Calculated properties

At the r²SCAN level, amorphous La50Zr26Nb24 oxide (remark: a learned potential made the glass) shows an ε(0) of 22.6.
At the r²SCAN level, amorphous SiSbTeS (atomic ratio Si:Sb:Te:S = 7:60:17:16) (remark: a learned potential made the glass) shows an ε(0) of 41.1.